Within binary-encounter-Bethe (BEB) theory on Hartree-Fock orbitals with an ωB97M-V threshold, gaseous TiCpH (name: (cyclopentadienyl)hydridotitanium) (remark: not checked against measurements; Hartree-Fock's electronic state may differ from DFT's) is found to have a total electron-impact ionization cross section at 8 eV of 0.195 Å², a total electron-impact ionization cross section at 10 eV of 0.689 Å², a total electron-impact ionization cross section at 12 eV of 1.86 Å², a total electron-impact ionization cross section at 15 eV of 3.50 Å², a total electron-impact ionization cross section at 20 eV of 6.56 Å² and a total electron-impact ionization cross section at 30 eV of 10.9 Å². Within r2SCAN+rVV10 with PBEsol's Born charges and ε∞, a (001) TiO$_{2}$/HfO$_{2}$ SL (anatase) (3 and 1 cation planes in turn, stress-free, space group C2, the ideal anatase cell's axes a ≤ b, single domain at 0 K and fixed strain) (remark: this method missed its lab check; functionals disagree on whether it's polar; the cell is polar, so this may be a frozen ferroelectric's response; its symmetry isn't settled) is found to have a lowest principal static permittivity of 20.2, a middle principal static permittivity of 61.3 and a highest principal static permittivity of 69.6. The reaction triazole → C2H2N3* + H* (by C-H scission; triazole = 1,2,4-triazole) on bare Cu(111) (0.88 nm² cell) was studied in optB88-vdW//r2SCAN+rVV10 (remark: not checked against measurements), where its reaction energy (from the separated reactants to the adsorbed products) equals -0.44 eV. Within DD-RSH-CAM, arsenic-site boron in InAs (remark: a further charge may be stable; a charge may not be stable; this method missed its lab check) is found to have a lowest stable charge of -2 e. Brittle cleavage along a (0001) sheet of Sc solutes occupying Ru lattice sites in hexagonal Ru (P6$_{3}$/mmc, no. 194) (Sc coverage 3.95 atoms nm⁻² or 1 per 4 primitive 1×1 cells, no net cell charge, cleavage through a 2.13 Å interlayer gap) was studied in RPBE on rescaled r2SCAN geometries (remark: the same calculation in r2SCAN missed its lab check), where its change in the relaxed work of separation per Sc atom (its segregation energy from the crystal to the new surface, negative if it embrittles) equals -1.11 eV and its relative change in the relaxed work of separation (from the pure crystal's) equals -14.0 %. An O atom (bonded to 3 In; 3.05 Å from the defect) at interstitial H (charge -1; as H on metal; nearest metals In at 1.7 Å, Ga at 2.7 Å, Zn at 3.0 Å, Zn at 3.3 Å and Ga at 3.5 Å) in low-density a-InGaZnO$_{4}$ (ρ = 5.24 g/cm³) was studied in r²SCAN (remark: not checked against measurements; a learned potential made the glass; usually not the lowest form at this charge; without the cell's charged background, about 0.2 eV higher per unit of positive charge; with the core hole its sign may differ), where its initial-state O 1s binding-energy shift (relative to its element's mean in the defect-free film) equals -0.21 eV and its initial-state O 1s binding-energy shift (relative to the same atom without the defect) equals -0.26 eV. the gas-phase dissociation Rh(acac)3⁻ → Rh(acac)2⁻ + acac (acac: acetylacetonato) was studied in ωB97M-V//ωB97X-D3(BJ) (remark: not checked against measurements), where its dissociation energy at 0 K equals 2.17 eV. the Σ5 (210)[001] symmetric tilt grain boundary in CsCl-type RhAl was studied in r²SCAN (remark: not checked against measurements), where its work of separation equals 3.05 J/m².